DFT results

Formula, Space group, experimental value, Method, Result
YAl3C3, Pnma, -, r2SCAN+rVV10, ρ_calc 3.92 g/cc; energy above the convex hull of competing phases -84 meV atom⁻¹; cohesive energy E_c 5.98 eV atom⁻¹
Tl2TiO5, Pnma, -, r2SCAN meta-GGA, ρ_calc 8.66 g/cc; energy above the convex hull of competing phases -11 meV atom⁻¹; cohesive energy E_c 4.63 eV atom⁻¹
LiSbS₂, R-3, -, r2SCAN+D4, ρ_calc 3.71 g/cc; energy above the convex hull of competing phases 15 meV atom⁻¹
anti-rutile dititanium nitride, -, density = 4.913 g/cm³ (X-ray density), r2SCAN meta-GGA, ρ_calc 4.95 g/cc; energy above the convex hull of competing phases -52 meV atom⁻¹; cohesive energy E_c 6.18 eV atom⁻¹; density of states at the Fermi level 0.45 per eV per atom
Ba8Ti6O19(O2), P4/nmm, -, r2SCAN+U+rVV10, ρ_calc 5.95 g/cc; energy above the convex hull of competing phases 14 meV atom⁻¹
YNi₄Zn, P6₂22, -, r2SCAN meta-GGA, ρ_calc 7.86 g/cc; energy above the convex hull of competing phases -6 meV atom⁻¹; cohesive energy E_c 4.39 eV atom⁻¹; density of states at the Fermi level 0.64 per eV per atom
RbAlSi, P4/nmm, -, r2SCAN meta-GGA, ρ_calc 2.87 g/cc; energy above the convex hull of competing phases -30 meV atom⁻¹; cohesive energy E_c 3.12 eV atom⁻¹; density of states at the Fermi level 0.16 per eV per atom
TiNbAl, I4mm, -, DFT (PBEsol), ρ_calc 5.62 g/cc; energy above the convex hull of competing phases 146 meV atom⁻¹; density of states at the Fermi level 1.27 per eV per atom
ordered K₀.₅Na₀.₅SrTiTaN₄, P4mm, -, r2SCAN meta-GGA, ρ_calc 5.49 g/cc; energy above the convex hull of competing phases 64 meV atom⁻¹; cohesive energy E_c 5.62 eV atom⁻¹
uranium trialuminide (UAl₃), I4/mmm, UAl3 (Pm-3m): density = 6.7 g/cm³ (293 K), r2SCAN meta-GGA, ρ_calc 6.70 g/cc; energy above the convex hull of competing phases 209 meV atom⁻¹; cohesive energy E_c 4.13 eV atom⁻¹; density of states at the Fermi level 0.66 per eV per atom
Ag₁₈AuHg₃In₆, C2/m, -, r2SCAN meta-GGA, ρ_calc 10.80 g/cc; energy above the convex hull of competing phases 30 meV atom⁻¹; cohesive energy E_c 2.57 eV atom⁻¹; density of states at the Fermi level 0.31 per eV per atom
Cu₉Hg₄Be₃Ge₄Te₂₀, I-4, -, r2SCAN meta-GGA, ρ_calc 6.40 g/cc; energy above the convex hull of competing phases 30 meV atom⁻¹; cohesive energy E_c 2.90 eV atom⁻¹; density of states at the Fermi level 0.18 per eV per atom